Computed values

PBEsol+D3 predicts that Cs4Mg2SnSi (Amm2) has an energy of mixing from Cs2MgSi and Cs2MgSn in the Cmcm structure of 0.511 meV/atom.